First-principles data

diffusion Monte Carlo on cohesion (with LDA's fixed nodes) gives ZnMoO4 in P2/c a DMC atomization energy per atom of 4.87 eV atom⁻¹.
DFT (r2SCAN) predicts that Fe9Si in P63/mmc has a highest magnetic moment on any atom of 2.82 μB, a saturation magnetization of 2.26 T, a Fermi-level spin polarization magnitude of 36 % and a FM stabilisation energy against the most favourable competing order of 116.6 meV per magnetic atom.
When SnS (Pnma) is measured, the formation enthalpy is -100 kJ/mol (298 K). r2SCAN+rVV10 gives herzenbergite (tin(II) sulfide) a ΔEf of -0.52 eV atom⁻¹.
DD-RSH-CAM with spin-orbit coupling gives barium dichloride in P63/mmc a computed band-gap energy of 6.42 eV.